DFT results

With r2SCAN+rVV10, we obtain for the (331) surface of Sc2Al3 (Fdd2) a surface energy of 1.6 J/m2.
Calculations on a (103)-oriented surface of Sc₂CoZn (P4/mmm) with r2SCAN yield a surface energy of 1.6 J/m2.
Calculations on a (100)-oriented surface of Ba₃Rh₄Sn₄ (I4̄3m) with r2SCAN yield a surface energy of 1.0 J/m2.
With r2SCAN+rVV10, we obtain for the (130) surface of Ti4N (Cmmm) a surface energy of 2.3 J/m2.
With r2SCAN, we obtain for a (012)-oriented surface of Mn₂Al₁₃ (P1̄) a surface energy of 1.1 J/m2.
With r2SCAN, we obtain for a (001)-oriented surface of PtIn₈(PF₆)₇F₆ (P1) (remark: perhaps lowered by a distortion) a surface energy of 0.1 J/m2.
With r2SCAN, we obtain for a (111̄)-oriented surface of Ba₇Cr(O₂)₈ (Cm) (remark: may be polar) a surface energy of 0.4 J/m2.
Calculations on the (100) surface of Ta4N5 (I4/m) with PBEsol yield a surface energy of 2.0 J/m2.
With PBEsol, we obtain for a (001)-oriented surface of HfTi₂N₄ (Cmcm) a surface energy of 1.7 J/m2.
With r2SCAN, we obtain for a (110)-oriented surface of Tl₂MgTe₂ (Ibam) a surface energy of 0.2 J/m2.
With r2SCAN, we obtain for a (102)-oriented surface of ThMn₂Si₂ (I4/mmm) a surface energy of 1.7 J/m2.
With r2SCAN+rVV10, we obtain for the (01-12) surface of LiNbO3-type ZnSnO3 (R3c) (remark: may be polar) a surface energy of 1.8 J/m2.
Calculations on a (100)-oriented surface of Ca₈Mg₈(NO₄)(AsO₄)₇F₈ (C2) with r2SCAN yield a surface energy of 1.1 J/m2.
Calculations on the (212) surface of SrInBi2 (P4/mmm) with r2SCAN+rVV10 yield a surface energy of 0.6 J/m2.
Calculations on the (110) surface of C15 CaPt2 (Fd-3m) with PBEsol yield a surface energy of 1.6 J/m2.
Calculations on a (101)-oriented surface of YCuAs₂ (P4/nmm) with r2SCAN yield a surface energy of 1.1 J/m2.